Hg2NiF6 in P-3, no. 147 was studied in r²SCAN+U+rVV10, where its volume equals 11.8 Å^3/atom.
Within r2SCAN, Sc2Hf4Re9Al3 in R-3m, no. 166 is found to have a total magnetic moment per atom of 0.00 Bohr magnetons per atom.
AgAlGeS4 in I-4, no. 82 was studied in HSE06, where its calculated energy band gap equals 3.39 eV.
a NaTa11B4Bi2(001) slab in Pmmm, no. 47 was studied in r2SCAN, where its surface formation energy equals 0.31 J/m^2.
ordered Cd0.5Zn0.5BeTe2 in I-4, no. 82 was studied in G₀W₀@r²SCAN (with r²SCAN's spin-orbit coupling added), where its calculated direct QP gap (G₀W₀+SOC) equals 2.97 eV and its calculated G0W0+SOC direct–fundamental gap difference equals 0.06 eV.
Within r²SCAN, against HSE06's band edges, interstitial chlorine in HP-clinoenstatite magnesium metasilicate is found to have a donor ionization energy of 4.01 eV, an acceptor level above the VBM of 2.63 eV and an energy separation between the deepest defect level and the nearest band edge of 2.63 eV.
Within HSE06, CuAlSiSe4 in I-4, no. 82 is found to have a calculated smallest direct gap of 3.16 eV and a calculated band gap including spin-orbit coupling of 2.99 eV.
Within r²SCAN+rVV10, LiTl5Ag4S10 in C2/m, no. 12 is found to have a total magnetic moment per atom of 0.00 Bohr magnetons per atom.
Ca20PbHgSn6As6Se18 in P-31m, no. 162 was studied in r²SCAN+rVV10, where its bulk modulus equals 40 GPa.
Nb2WMoO11 in P21/m, no. 11 was studied in r²SCAN+rVV10, where its total magnetic moment per atom equals 0.00 Bohr magnetons per atom.
Within r²SCAN+rVV10, the (110) surface of Zn4Te3Se in P-43m is found to have a surface formation energy of 0.44 J/m^2.
a Bi2SF4(10-17) slab in R-3m, no. 166 was studied in r²SCAN+rVV10 (remark: about 0.9 eV more on a face of like energy; the crystal distorts in a learned potential), where its ionisation energy I at the semilocal level equals 6.02 eV and its electron affinity at the semilocal level equals 3.26 eV.
Within revTPSS, Cu2RuCl5 in Cm, no. 8 is found to have a crystal density of 4.01 g/cm3 and a total DOS at the Fermi energy of 0.65 per eV per atom.
barium metaniobate in Pbam, no. 55 was studied in r²SCANh, of the electrons alone, at long wavelengths, where its refractive index (RI) equals 2.145 and its birefringence equals 0.241.
Cs2Ir3Sb3 in P63/mcm was studied in r²SCAN+rVV10, where its formation energy from the elements equals -0.11 eV atom⁻¹.
Within r2SCAN, a neutral O vacancy in Pb3CuRu4O14 in R-3m is found to have a total magnetic moment change ΔM upon vacancy formation of 0.31 μB.
NaCu2SbS4 in I-4, no. 82 was studied in HSE06+D3, where its calculated smallest direct gap equals 1.40 eV, its calculated band gap including spin-orbit coupling equals 1.39 eV, its crystal density equals 3.98 g/cm3 and its energy relative to competing phases equals 78 meV/atom.
Within r²SCAN+rVV10, ordered Ga0.5Al0.5AsO4 in P-31m, no. 162 is found to have an effective mass of electrons of 0.30 m₀.
Cu12Zn6Ge5TeSe24 in C2 (temperature: 300) was studied in Boltzmann equation in PET-MAD, on a structure that the potential relaxed and DFT didn't, where its average lattice thermal conductivity at 300 K from the Boltzmann transport equation with a machine-learned potential equals 1.84 W/m·K, its lattice thermal conductivity along the most conductive direction at 300 K from the Boltzmann transport equation with a machine-learned potential equals 2.01 W/m·K, its lowest directional lattice thermal conductivity at 300 K from the Boltzmann transport equation with a machine-learning interatomic potential equals 1.59 W/m·K, its κL,max/κL,min at 300 K (MLIP, BTE) equals 1.26, its Tr(κL)/3 of the isotope-pure crystal at 300 K from the phonon Boltzmann equation with an ML interatomic potential equals 1.86 W/m·K and its mean ratio of phonon linewidth to phonon frequency at 300 K from the Boltzmann equation with MLIP force constants equals 2.90 %.
Si3As2H6 in I-43m, no. 217 was studied in DD-RSH-CAM with spin-orbit coupling, where its calculated energy band gap equals 5.10 eV.
Within DD-r²SCANH with spin-orbit coupling, LuCdAsSe in P3m1, no. 156 is found to have a lowest direct band-to-band transition energy minus band gap in DD-r2SCANH of 0.33 eV.
Within HSE06, lithium magnesium phosphate in R3, no. 146 is found to have a calculated smallest direct gap of 7.06 eV, a crystal density of 2.54 g/cm3 and an energy relative to competing phases of 14 meV/atom.
(C3AsN3F8)3(C3AsN3IF7) in P1, no. 1 was studied in rev-vdW-DF2, where its calculated smallest direct gap equals 2.71 eV and its calculated band gap including spin-orbit coupling equals 2.56 eV.
SrSnAs2 in R-3m, no. 166 was studied in r2SCAN, where its modulus of rigidity equals 28 GPa and its Young's modulus E equals 73 GPa.
Within DD-RSH-CAM, Al4B6O15 in R3, no. 146 is found to have a calculated Eg^dir − Eg (DD-RSH-CAM) of 0.19 eV.
ordered W0.75Mo0.25O3 in P-1, no. 2 (ISPIN = 1) was studied in r²SCAN+U+rVV10, where its formation energy from the elements equals -2.11 eV atom⁻¹.
Within r2SCAN, CsMg4B3N6 in Immm (remark: with most of the surface rearranged) is found to have an elongation ratio of the Wulff shape of 1.38, a flatness of the equilibrium crystal shape of 1.57, an area fraction of the dominant facet family in the Wulff shape of 89 %, an area-averaged γ of the equilibrium crystal shape (ECS) of 0.48 J/m^2, a formation energy of a 5-nanometer particle of -0.916 eV atom⁻¹ and a sphericity of the Wulff shape of 0.81.
Within the study of a defect (r²SCAN+rVV10, against HSE06's band edges), interstitial hydrogen in ordered LiTa0.5Nb0.5O2 in Pmma, no. 51 is found to have a ΔHf of the defect at EF = E_VBM + Eg/2 in its most favorable growth limit of 2.88 eV and a ΔE_form(H_i, q = +1) at the VBM of 1.62 eV.
Within r²SCAN+rVV10, Be3TeSe2 in Cc, no. 9 is found to have a volume of 18.8 Å^3/atom.
Lu6Ta3C8 in P-31m, no. 162 was studied in r2SCAN, where its formation energy from the elements equals -0.64 eV atom⁻¹.
Within r2SCAN, ZrTa2 in P-3m1, no. 164 is found to have a total magnetic moment per atom of 0.00 Bohr magnetons per atom.
Within r2SCAN, a neutral missing oxygen atom in HfTeO5 in P-1, no. 2 is found to have a total magnetic moment change ΔM upon vacancy formation of 0.00 μB.